Simulation summary

defect chalcopyrite ZnAl2Te4(001) on top of cubic BaSnO3(110), lattice match 4 was studied in r2SCAN+rVV10, where its work of separation equals 1.29 J/m², its shortest distance across equals 1.79 Å and its interface dipole equals 1.27 eV.
Within r2SCAN+rVV10, hexagonal MoTe2(0001) on top of orthorhombic La4O4Se3(110) is found to have a work of separation of 0.460 J/m², a shortest distance across of 3.10 Å and an interface dipole of 0.424 eV.
Fm-3m CaS(100) on I-42d CuInSe2(110) was studied in r2SCAN+rVV10, where its work of separation equals 0.569 J/m², its shortest distance across equals 2.33 Å and its interface dipole equals -1.45 eV.
Within r2SCAN+rVV10, rhombohedral RbNdS2(10-14) on top of half-Heusler YNiSb(110) is found to have a work of separation of 0.774 J/m², a shortest distance across of 2.74 Å and an interface dipole of -0.774 eV.